Calculated properties

| Compound | Space group | System | Method | Result |
|---|---|---|---|---|
| Sc2AgTe | Cmcm | - | r2SCAN | net spin moment 0.00 μB/atom |
| Lu3Th | P63/mmc | - | r2SCAN | modulus of rigidity 30 GPa; modulus of elasticity 74 GPa |
| Hf6GaSb2 | #189 | - | PBEsol | modulus of rigidity 66 GPa; modulus of elasticity 168 GPa |
| TiIrGe | #62 | - | r2SCAN | ρ 11.37 g/cm^3; signed distance to the hull of all other phases (positive above) -74 meV atom⁻¹; cohesive energy Ec 6.01 eV/atom; electronic density of states at the Fermi level N(EF) 0.77 per eV per atom |
| Ag2CdSiS4 | #121 | Fe_Ag defect | the study of a defect (r2SCAN, against HSE06's band edges) | E_form (mid-gap Fermi level, growth conditions favoring the defect) 0.72 eV |
| zinc aluminate spinel | #227 | - | r2SCAN | theoretical minimum direct band gap 4.77 eV |
| Ca3Pd6Sn5 | #59 | - | r2SCAN | ΔHf -0.72 eV/atom |
| (110) Fe7Pt surface | #229 | - | r2SCAN | surface energy σ 2.37 J/m2 |